Simulation summary

Task: estimate the DFT-HSE06 result for diffusion of O-site F via O vacancies in tetragonal ZrO2 (q = +3) (remark: The guest and the vacancy have formal charges of one sign, so they may repel, and be kept together only by the definition).
Answer: migration barrier (within the (0 0 1) plane) 0.57 eV and top of the highest hop in which the guest moves 0.15 eV

Q: What does DFT-r2SCAN give for diffusion of Ni-site Au via Ni vacancies in fluorite-type NiSi2 (remark: In r2SCAN the search met a form with two or more host atoms on other elements' sites, 3.1 eV under the path's top)?
A: The migration barrier (in all three dimensions) is 3.60 eV and the top of the highest hop in which the guest moves is 1.05 eV.

Q: What does DFT-r2SCAN give for Cl_i diffusion in ordered zinc-blende InGaAs2 (q = -1) (remark: The lowest form's or the saddle's largest moves, in the smaller cell and then in HSE06, add up to over 0.8 Å, so HSE06's value is less sure; not checked against measurements)?
A: The migration barrier (within the (0 0 1) plane) is 0.49 eV.

Task: estimate the DFT-r2SCAN result for Br_i diffusion in ordered zinc-blende SiGe (q = -1) (remark: not checked against measurements).
Answer: migration barrier (in all three dimensions) 1.33 eV